First-principles data

DFT (r2SCAN) run on Nb2Ir2Au (P4/mbm, No. 127) finished: shear modulus = 63.4 GPa, Young's modulus = 174 GPa, Poisson ratio = 0.37, density = 15.1 g/cm³, hydrostatic bulk modulus = 228 GPa, universal anisotropy index = 0.76
DFT (r2SCAN) run on SrTi2F11 (P-1, No. 2) finished: shear modulus = 20.5 GPa, Young's modulus = 50.2 GPa, Poisson ratio = 0.22, density = 3.21 g/cm³, hydrostatic bulk modulus = 26.8 GPa, universal anisotropy index = 0.85
DFT (r2SCAN) run on ErIr3B2 (P6/mmm, No. 191) finished: shear modulus = 136 GPa, Young's modulus = 349 GPa, Poisson ratio = 0.28, density = 16 g/cm³, hydrostatic bulk modulus = 268 GPa, universal anisotropy index = 0.40; vs experiment: ErIr3B2 (C2/m): density = 16.16 g/cm³ (calculated from unit cell, X-ray diffraction)
DFT (r2SCAN) run on La3Fe2In3 (C2/m, No. 12) finished: shear modulus = 24.3 GPa, Young's modulus = 63.2 GPa, Poisson ratio = 0.30, density = 6.99 g/cm³, hydrostatic bulk modulus = 50.2 GPa, universal anisotropy index = 2.3
DFT (r2SCAN) run on Y2MgRu3 (P63/mmc, No. 194) finished: shear modulus = 24.2 GPa, Young's modulus = 68.2 GPa, Poisson ratio = 0.41, density = 7.49 g/cm³, hydrostatic bulk modulus = 122 GPa, universal anisotropy index = 2.5
r2SCAN+U run on Ni2O(SO4) (C2/m, No. 12) finished: shear modulus = 35.8 GPa, Young's modulus = 93.0 GPa, Poisson ratio = 0.30, density = 3.93 g/cm³, hydrostatic bulk modulus = 61.1 GPa, universal anisotropy index = 2.9
DFT (r2SCAN) run on YAuGa6 (P4/mmm, No. 123) finished: shear modulus = 16.2 GPa, Young's modulus = 45.6 GPa, Poisson ratio = 0.41, density = 7.65 g/cm³, hydrostatic bulk modulus = 84.6 GPa, universal anisotropy index = 12
DFT (r2SCAN) run on CaCo2Si2 (I4/mmm, No. 139) finished: shear modulus = 90.4 GPa, Young's modulus = 217 GPa, Poisson ratio = 0.20, density = 4.81 g/cm³, hydrostatic bulk modulus = 117 GPa, universal anisotropy index = 0.25